Simulation summary

* hydroxylated (-111) surface of monoclinic HfO$_2$ with 2.3 terminal OH/nm² and 2.3 bridging OH/nm², band of the O-H stretch of hydrogen-bonded OH bonded to two Hf (the lower in wavenumber of 2 such; one mode per cell) at the reacting site after the step O-H* + SiCl4 → O-SiCl3* + HCl, 1.3 nm² cell: PBEsol (remark: such values missed their lab check in r2SCAN+rVV10; the product may have lower forms) harm. freq. 2785 cm⁻¹
* Al2O3 on Si(001), Al atom (bonded to 4 O at 1.72 to 1.95 Å; 3.6 Å from the defect's centre; 3.0 Å into the amorphous Al2O3 from the interface) at a Si dangling bond (backed by two Si and one O) (charge +1; 0.1 Å into the Si from the interface) in a stack: r²SCAN ΔSCF on HSE06 geometries (remark: atoms' shifts narrowly missed their lab check; one small model of the interface; the frozen core made Al's shifts 12% off in test molecules) Al 2p chemical shift from the average binding energy in the bulk-like region of the amorphous Al$_2$O$_3$ in the absence of the defect 0.77 eV
* bare (-111) surface of monoclinic ZrO$_2$, reaction Zr(tfac)3* + Htfac(g) → Zr(tfac)4* + H* (on O) (tfac = trifluoroacetylacetonate) at a top Zr atom (originally bonded to 6 O), 1.33 nm² cell: ωB97M-V//r²SCAN+rVV10 (remark: not checked against measurements; a state may be metastable; crowded by its periodic images) energy change on ligand uptake -1.80 eV
* amorphous SiO2 with 4.1 OH per nm², C atom (in a molecule with no bond to the surface; bonded to 3 H and Si; one of 3 alike) of intact adsorbed SiMe3(NEt2), coverage 0.69 per nm²: HSE06 ΔSCF on r²SCAN+rVV10 geometries (remark: not checked against measurements; one small patch, and a learned potential made the glass; the surface is metastable, as it has a lower form; at best metastable, as a reacted form is lower) core-level C 1s binding-energy shift (relative to C bonded to 3 H and Si in gaseous SiMe3(NEt2)) 0.00 eV
* wurtzite GaN in P6$_3$mc, P–Fe defect pair (P$_{N}$–Fe$_{Ga}$), charge +1, spin 2, about C3v symmetry, nucleus: N with 1 Fe at 1.91 Å and 3 Ga at 1.96 to 1.98 Å, 1.91 Å from the atom with the most spin, mean of 3 alike: PBEsol on HSE06 geometries (remark: may be spin-contaminated) isotropic ¹⁴N hfcc 3.26 MHz, nitrogen-14 anisotropic hyperfine parameter (A∥ − a)/2 0.79 MHz, ¹⁴N NQCC 0.63 MHz, Voronoi atomic spin population ρ 0.172 electrons
* bare (0001)-oriented β-Si$_3$N$_4$ surface, C atom (bonded to 3 H and C; C-C 1.52 Å) of intact adsorbed GaEt3, coverage 0.67 per nm²: HSE06 ΔSCF on r²SCAN+rVV10 geometries (remark: not checked against measurements; the surface is metastable, as it has a lower form; partly dissociated, with a bond stretched by over 18%; at best metastable, as a reacted form is lower) C 1s core-level shift (CLS) referenced to the C atom with 3 H and one C as neighbors in an isolated GaEt3 molecule 0.56 eV
* a-InGaZnO (In:Ga:Zn = 3:1:1), Ga atom (bonded to 4 O; 2.87 Å from the defect) at interstitial H (charge -1; as H on metal; nearest metals In at 1.7 Å, Ga at 2.4 Å, Ga at 2.9 Å, In at 2.9 Å and In at 3.2 Å): r²SCAN (remark: not checked against measurements; a learned potential made the glass; usually not the lowest form at this charge; without the cell's charged background, about 0.2 eV higher per unit of positive charge; with the core hole its sign may differ) initial-state Ga 1s core-level shift (CLS) from the mean Ga binding energy in the defect-free film 0.06 eV, Ga 1s binding energy shift without final-state effects, relative to the same atom in the absence of the defect 0.15 eV
* B replacing the dangling-bond Si (backed by two Si and one O) near HfSiO$_4$ on Si(001), 0.6 Å into the Si from interface 2, the lower (001) face of Si against HfSiO4: HSE06 (remark: one site in one model; shallow levels aren't counted) stable charge q for E$_V$ ≤ E$_F$ ≤ E$_C$ of Si 0.00 e
* reaction H$_2$O* → OH* + H* on Ru(10-15) precovered with 2.2 TMM per nm², 1.35 nm² cell, tmm: trimethylenemethane: harmonic transition-state theory on rev-vdW-DF2 (remark: this method missed its lab check on clean surfaces' barriers; the layer rearranges into a lower form than its reference; the layer has a lower arrangement that the search missed; counts from the reactant's rearranged layer; the search may have missed a lower arrangement of the layer) 200 °C forward rate constant, log10(k/s⁻¹) 8.0, 300 °C forward rate constant, log10(k/s⁻¹) 8.8, 400 °C forward rate constant, log10(k/s⁻¹) 9.4
* diffusion of copper in bulk aluminum: PBEsol (remark: the same calculation in r2SCAN missed its lab check) energy of substitutional Cu above the most favourable Cu configuration there 0.00 eV, relative energy of the substitutional Cu–vacancy pair on Al sites, referenced to the most stable Cu state there 0.75 eV
* reaction Ir(EtCp)(cod)* + O* → Ir(cyclo[C(CH2CH2)CHCHCHCH])(cod)* + OH* on Ir(100), cod: 1,5-cyclooctadiene: rev-vdW-DF2 (remark: a lower path, on which other bonds change too, may exist) TS C···H distance (bond cleavage) 1.37 Å, r(H···O) of the newly forming bond in the transition structure 1.34 Å, imaginary frequency of the transition state (magnitude, rigid slab) 1513 cm⁻¹, net Bader charge of the adsorbate at the transition state -0.55 e, zero-point vibrational energy correction to the forward reaction barrier -0.18 eV
* gaseous Rh(NMe2)2, name: bis(dimethylamido)rhodium: binary-encounter-Bethe (BEB) theory on G0W0 levels//ωB97X-D3(BJ) (remark: not checked against measurements) total electron-impact ionization cross section at 8 eV 0.202 Å², total electron-impact ionization cross section at 10 eV 1.51 Å², total electron-impact ionization cross section at 12 eV 3.11 Å², total electron-impact ionization cross section at 15 eV 5.85 Å², total electron-impact ionization cross section at 20 eV 11.3 Å², total electron-impact ionization cross section at 30 eV 18.8 Å²
* (111)-oriented CdF$_2$ surface, reaction Cd* + F* + C2H6(g) → Cd(C2H5)* + HF(g) at a top Cd atom (originally bonded to 7 F), 1.50 nm² cell: RPBE//r²SCAN+rVV10 (remark: not checked against measurements; a state may be metastable) energy change on ligand uptake 2.13 eV
* (110)-oriented germanium in which every top surface atom carries one H atom, etch step Cl2(g) → Cl (on a further Ge) + Cl (on the site's own Ge), with the surface's Ge-Ge and Ge-Ge parted, and Ge-H formed (the first reaction of Cl2 near the Ge-Ge chain bond of (*Ge)(*GeH)2GeH), 1.36 nm² cell: RPBE//r²SCAN+rVV10 (remark: not checked against measurements) binding energy of the reactant to the surface (negative if bound) 0.01 eV, reaction energy ΔE$_r$ (product relative to isolated reactants) -0.92 eV
* Al-doped wurtzite CdSe (P6₃mc) with Al on 2.78% of the Cd sites (4.9×10²⁰ cm⁻³), periodic array of neutral dopants, at the undoped r2SCAN+rVV10 lattice, no spin-orbit coupling: LAK on r²SCAN geometries (remark: not checked against measurements) Fermi level position above the CBM (pristine host, same electron density, compensating jellium) 1.017 eV
* zircon-type ZrSiO$_4$, P–Al defect pair (P$_{Si}$–Al$_{Si}$), charge 0: r²SCAN O Bader charge (one atom, 3.5 Å from the defect center) -1.42 e, mean Bader charge per atom for 2 Zr atoms lying 4.1 Å from the defect center 2.75 e, O Bader charge (one atom, 4.1 Å from the defect center) -1.49 e, O Bader charge (one atom, 4.2 Å from the defect center) -1.49 e
* amorphous indium-zinc oxide (2:1 In:Zn), O atom (bonded to 4 In at 2.13 to 2.23 Å), defect-free, quenched sample 5: r²SCAN with semicore states (remark: such values missed their lab check; a learned potential made the glass) C_Q(¹⁷O) -2.22 MHz
* amorphous indium-gallium oxide (1:2 In:Ga), O atom (bonded to 1 In and 2 Ga; 1.83 Å from the defect) at an O vacancy holding two H (charge +2; as one H on metal and a hydroxyl; the missing O was bonded to 3 Ga; nearest metals Ga at 2.0 Å, Ga at 2.1 Å, Ga at 2.3 Å, Ga at 2.8 Å and Ga at 3.1 Å): LAK on r²SCAN geometries (remark: such values missed their lab check; a learned potential made the glass) C_Q(¹⁷O) -4.12 MHz
* cubic La$_2$O$_3$, Cu interstitial: HSE06 d$_{min}$(Cu–O), q = +3 1.87 Å, d$_{min}$(Cu–O), q = +2 1.85 Å, d$_{min}$(Cu–O), q = +1 1.95 Å, d$_{min}$(Cu–O), q = -1 2.69 Å
* Ge-Ge bond of Ge(OH)$_3$-GeH$_3$, a cluster model of Ge, cleaved in water by acid hydrolysis with H$_3$O⁺, 3 further explicit waters, etchant at 1 mol/L, associative path: PBE0-D3(BJ)/SMD//B3LYP-D4 (remark: this method missed its lab check; probably too high, as the hydronium must stay beside the bond; ωB97M-V's barriers for Ge and SiGe are far above those from measured etch rates) largest free energy barrier at 25 °C measured from the reactants or any preceding minimum 201.0 kJ/mol, log₁₀(k$_{TST}$/s⁻¹) per bond (25 °C, [etchant] = 1 M) -22.4
* SiC in P63mc, Cr on Si's site at the Si core of the basal 30° Shockley partial, 4H polytype, Burgers vector 1/3⟨1-100⟩, line along ⟨11-20⟩, glide plane (0001), core structure: glide set, with its core atoms paired along the line, one defect per 12.3 Å of line: r²SCAN (remark: this method missed its lab check in Si) defect–dislocation binding energy for q = 0, positive for attraction 0.48 eV, defect–dislocation binding energy for q = +1, positive for attraction 0.93 eV, defect–dislocation binding energy for q = -1, positive for attraction 0.91 eV
* InGaZnO$_4$ in P2/m, vacancy–Zn defect pair (V$_{O}$–Zn$_{Ga}$), Ga and Zn ordered in rows, charge 0, spin 1/2, on the O site with 2 Ga and 2 Zn at a mean 1.99 Å, about Cs symmetry, nucleus: Zn with 4 O at 1.97 to 2.12 Å, part of the defect, 3.35 Å from the atom with the most spin: r²SCAN on HSE06 geometries (remark: this charge is never the stable one) ⁶⁷Zn quadrupolar coupling constant C$_Q$ 37.5 MHz, Voronoi atomic spin population ρ 0.111 electrons
* hydroxylated α-Al$_2$O$_3$(1-102) surface with 4.1 terminal and 4.1 bridging OH groups per nm², loss peak (mostly the bend of OH bonded to three Al) in the infrared difference spectrum (after less before, reacting groups only, field normal to the surface, 20 cm-1 line width) of the step O-H* + HfCl4 → O-HfCl3* + HCl, 1.2 nm² cell: r²SCAN+rVV10 (remark: not checked against measurements; the product may have lower forms) loss of infrared intensity per cell, expressed as that of a single line of equal height 42 km/mol
* a-InGaZnO (In:Ga:Zn = 3:2:1), O atom (bonded to 2 In and 2 Ga; 2.40 Å from the defect) at an O vacancy (charge 0; the missing O was bonded to 1 In, 2 Ga and 1 Zn; nearest metals Ga at 1.8 Å, In at 1.8 Å, Zn at 2.5 Å, Ga at 2.5 Å and Ga at 3.5 Å): LAK on r²SCAN geometries (remark: such values missed their lab check; a learned potential made the glass) C_Q(¹⁷O) -3.32 MHz
* zinc-blende InP, In-on-P antisite defect, charge 0, spin 1, about C3v symmetry, nucleus: In with 4 In at 2.65 to 2.79 Å, part of the defect and with the most spin: HSE06 Voronoi atomic spin population ρ 0.575 electrons, atomic s spin population ρ$_s$ (PAW sphere) 0.008 electrons, N$_p$↑ − N$_p$↓ in the atom's PAW sphere 0.547 electrons, d-projected spin magnetization within the atom's PAW sphere 0.023 electrons
* the aqueous cleavage of the B-O bond of BF2-OSi(OH)3 (a cluster model of borosilicate glass) by H2F3⁻, 3 further explicit waters, etchant at 1 mol/L, associative path: LC-ωPBE-D3(BJ)/SMD//B3LYP-D4 (remark: this method missed its lab check) reactant-complex free energy at 25 °C, referenced to the free reactants 10.4 kJ/mol, ΔG of the first intermediate (adduct) vs. separated reactants at 25 °C -37.5 kJ/mol, free energy of intermediate 2 (an adduct) with respect to the isolated reactants at 25 °C -19.6 kJ/mol, Gibbs energy of the third transition state relative to the separated reactants (B-F forms and B-O breaks, 25 °C) 30.5 kJ/mol, ΔG$_{PC}$ relative to isolated reactants (T = 25 °C) -70.4 kJ/mol
* second intermediate in the aqueous cleavage of the Sn-N bond of SnF3-NHSn(OH)3 (a cluster model of the oxidised surface of a nitride of Sn) by H2O2 (keeping its O-O bond), 3 further explicit waters, etchant at 1 mol/L, a path on which the metal first binds the new group; at this point: with the bond whole and a new group other than water on the metal: B3LYP-D4/C-PCM Sn–N_LG distance (LG: leaving group) 2.168 Å
* gas-phase dissociative electron capture by LaCl$_3$(py) giving LaCl$_2$(py)⁻ and atomic Cl, py: pyridine: B2GP-PLYP-D3(BJ)//ωB97X-D3(BJ) (remark: not checked against measurements) thermochemical threshold at 0 K 3.21 eV
* Al$_3$Hf in I4/mmm, freestanding 2.35-nm-thick (112)-oriented thin film, D022 structure, 10 atomic layers, 300 K, current along [1-10]: PBEsol on rescaled r²SCAN geometries (remark: not checked against measurements) G$_{ball}$/W (ΔE$_F$ = -0.2 eV) 9.24 G₀/nm, G$_{ball}$/W (ΔE$_F$ = -0.1 eV) 8.98 G₀/nm, G$_{ball}$/W (ΔE$_F$ = +0.1 eV) 8.37 G₀/nm, G$_{ball}$/W (ΔE$_F$ = +0.2 eV) 8.17 G₀/nm
* Al$_7$BN$_8$ in Cm, Ca on the Al site, an ordered alloy, on the 4b site with 4 N neighbours at a mean 1.90 Å, in the growth that favours it most, with chemical potentials relative to the elements of -1.53 eV for Ca and -2.23 eV for Al: r²SCAN with HSE06 band edges + a polaron self-interaction correction (remark: a lower state may be missing; the host itself is unstable; the chemical potentials are unsure; not converged with the cell's size; not checked against measurements) defect formation energy at the valence band maximum (q = 0) 3.38 eV
* TiSi$_2$ in Cmcm, vacancy-assisted Ca migration, on Si's site, paired with a vacancy of Si, axes a < c < b: PBEsol on r²SCAN geometries (remark: not checked against measurements; activation energies built on it missed their lab check) diffusion barrier along [100] 1.84 eV, upper bound on E$_m$ for in-plane migration in (010) 1.96 eV, E$_m$ (3D), upper bound 3.30 eV, highest transition-state energy among the impurity hops, referenced to the ground-state impurity–vacancy complex 1.84 eV
* cleavage of SiH$_3$Cl* into SiH$_3$* + Cl* on a NiSi$_2$(111) slab terminated by Si and pre-covered by 5.2 CH$_2$CHCH$_2$ per nm², 1.15 nm² cell: r²SCAN+rVV10//rev-vdW-DF2 (remark: the same calculation in rev-vdW-DF2 missed its lab check on clean surfaces' barriers; the surface itself rearranges; the layer has a lower arrangement that the search missed; the layer rearranges into a higher form than its reference, and a lower one may exist; the search may have missed a lower arrangement of the layer; only an estimate, as no saddle converged) forward barrier E$_a$,fwd, referenced to the adsorbed reactant 2.25 eV, reverse activation barrier from the separately adsorbed products 2.92 eV